- SnGeO4 in Cmmm, (010) surface, 13.3 Å film: PET-OMat-S+D3(BJ) (machine-learned potential) surface formation energy 1.28 J m⁻²
- antifluorite K2O (110) in Fm-3m, t_film = 6.7 Å: PBEsol surface formation energy 0.37 J m⁻²
- TaNbN2 in P-6m2, (11-20) surface, 4.4 Å film: PBEsol surface formation energy 3.36 J m⁻²
- gamma''-NbNi3 in I4/mmm, (100) surface, 7.2 Å film: vdW-DF-C09 (remark: doubtful: it includes the strain energy of another functional's geometry) surface formation energy 3.25 J m⁻²
- PtPdSi (100) in I-4m2, t_film = 6.0 Å: PBEsol surface formation energy 1.47 J m⁻²
- ordered Cd0.5Zn0.5Sb2 (110) in F222, t_film = 6.9 Å: r2SCAN+SOC (remark: doubtful: it includes the strain energy of another functional's geometry) surface formation energy 0.51 J m⁻²
- Hf4CN (100) in Cmmm, t_film = 7.6 Å: PBEsol (remark: doubtful: it includes the strain energy of another functional's geometry) surface formation energy 2.74 J m⁻²
- TiIrO4 in Cmmm, (100) surface, 9.6 Å film: PBEsol surface formation energy 1.52 J m⁻²
- ZnO in P42/mnm, (110) surface, 17.6 Å film: PBEsol surface formation energy 1.02 J m⁻²
- ordered Hf0.5Zr0.5N (11-20) in P-6m2, t_film = 9.4 Å: r²SCAN surface formation energy 2.62 J m⁻²
- fcc Au (111), t_film = 9.4 Å: PBEsol surface formation energy 1.01 J m⁻²; vs measured: Au (fcc, Fm-3m): mean surface energy = 1.4 J/m²
- CdIn2Se4 (101) in I-42m, t_film = 15.9 Å: PBE surface formation energy 0.39 J m⁻²
- Ge2SiC3 (010) in Cm, t_film = 8.0 Å: SCAN (remark: doubtful: it includes the strain energy of another functional's geometry) surface formation energy 1.45 J m⁻²
- monteponite (CdO), (001) facet, t_film = 11.8 Å: PBE+D3(BJ) (remark: doubtful: it includes the strain energy of another functional's geometry) surface formation energy 0.82 J m⁻²; vs measured: CdO (Fm-3m): mean surface energy = 0.5 J/m² (rough surface enthalpy from heat of dissolution of powder, heat of solution calorimetry)
- Ga2AlP2Sb (11-20) in P3m1, t_film = 6.0 Å: PET-OMat-S (machine-learned potential) surface formation energy 0.59 J m⁻²
- CoPtNiAl3 (010) in Amm2, t_film = 6.2 Å: SevenNet-l3i5 (machine-learned potential) surface formation energy 1.28 J m⁻²
- VPtNi (100) in Imm2, t_film = 6.6 Å: PET-OMat-S (machine-learned potential) surface formation energy 2.40 J m⁻²
- w-BN (10-10) in P6_3mc, t_film = 8.8 Å: PBE (remark: doubtful: it includes the strain energy of another functional's geometry) surface formation energy 1.96 J m⁻²
- WC-type TaN (11-20), t_film = 5.9 Å: PET-MAD-S 1.6 (machine-learned potential) surface formation energy 3.31 J m⁻²
- PbSiGe2 (11-20) in R3m, t_film = 4.2 Å: PBE (remark: doubtful: it includes the strain energy of another functional's geometry) surface formation energy 0.50 J m⁻²
- hexagonal close-packed Re (10-11), t_film = 10.5 Å: r²SCAN (remark: doubtful: it includes the strain energy of another functional's geometry) surface formation energy 3.51 J m⁻²
- Cd3SSe2 (110) in Cmc2_1, t_film = 8.5 Å: MACE-MPA-0+D3(BJ) (machine-learned potential) surface formation energy 0.43 J m⁻²
- TaNb2N3 (010) in Amm2, t_film = 4.4 Å: PET-OMat-S (machine-learned potential) surface formation energy 2.64 J m⁻²
- tetragonal WSi2 in I4/mmm, (001) surface, 15.6 Å film: PBEsol surface formation energy 2.81 J m⁻²
- ScTaB2 in Pmn21, (100) surface, 6.3 Å film: PBE (remark: doubtful: it includes the strain energy of another functional's geometry) surface formation energy 2.72 J m⁻²
- HfTaC2 in P4/mmm, (110) surface, 4.5 Å film: PBEsol surface formation energy 2.04 J m⁻²
- Fe2CoAu (110) in Pmmm, t_film = 8.7 Å: PET-OMat-S (machine-learned potential) surface formation energy 1.50 J m⁻²
- Hg2P3Cl (001) in C2/c, t_film = 3.7 Å: PET-OMat-S+D3(BJ) (machine-learned potential) surface formation energy 0.50 J m⁻²
- YP (001) in Fm-3m, t_film = 8.4 Å: r²SCAN surface formation energy 0.82 J m⁻²
- Lu2O3 in P-3m1, (0001) surface, 5.6 Å film: PBE (remark: doubtful: it includes the strain energy of another functional's geometry) surface formation energy 0.52 J m⁻²
- In2Al3AsSb4 in R3m, (11-20) surface, 4.4 Å film: MACE-MPA-0 (machine-learned potential) surface formation energy 0.37 J m⁻²
- TlInP2 in R3m, (11-20) surface, 10.7 Å film: PBE+D3(BJ) (remark: doubtful: it includes the strain energy of another functional's geometry) surface formation energy 0.69 J m⁻²